First-principles data

Q: What does r2SCAN give for gamma-MoC in #187 (+1.8% shear deformation between [0001] and [11-20])?
A: The average nearest-neighbour interatomic distance is 2.176 Å, the distance from molybdenum to the closest atom in its first coordination shell is 2.176 Å and the longest Mo–neighbour distance in the first coordination sphere is 2.210 Å.

Q: What does r2SCAN give for InSb in #187 (remark: doubtful: the k-mesh, or the interpolation on it, may be too coarse)?
A: The average nearest-neighbour interatomic distance is 3.365 Å, the cell parameter a is 3.372 Å and the unit cell dimension c is 5.489 Å.

Q: What does r²SCAN+rVV10 give for Ge2Cd2SeTe3 in #156 (lattice parameters set to Ge2Zn2SeTe3 values)?
A: The average nearest-neighbour interatomic distance is 2.733 Å and the average of the 3 shortest interatomic distances from the Cd site is 2.686 Å.

Q: What does r2SCAN give for Ti3MoN4 in #166 (+3% (0001) biaxial strain, out-of-plane dimension fixed)?
A: The average nearest-neighbour interatomic distance is 2.158 Å, the distance from titanium to the closest atom in its first coordination shell is 2.140 Å and the longest Ti–neighbour distance in the first coordination sphere is 2.172 Å.

Task: estimate the r2SCAN result for TaCoIr in Cmcm (on the lattice of TaCoNi).
Answer: average nearest-neighbour interatomic distance 2.439 Å and average of the 12 shortest interatomic distances from the Ir site 2.609 Å

Task: estimate the r2SCAN result for WTi in #35 (lattice parameters set to WMo values).
Answer: average nearest-neighbour interatomic distance 2.710 Å and average of the 8 shortest interatomic distances from the Ti site 2.752 Å

Task: estimate the HSE06 result for CdAl4Sb4Se in #160 ([11-20] axis strained by +2.4%, remaining dimensions unchanged).
Answer: average nearest-neighbour interatomic distance 2.633 Å, distance from aluminum to the closest atom in its first coordination shell 2.420 Å and longest Al–neighbour distance in the first coordination sphere 2.700 Å

Q: What does r2SCAN give for PtCo2CuRuAl5 in #8 ([010] axis strained by +3%, remaining dimensions unchanged)?
A: The average nearest-neighbour interatomic distance is 2.457 Å, the distance from aluminum to the closest atom in its first coordination shell is 2.354 Å and the longest Al–neighbour distance in the first coordination sphere is 3.109 Å.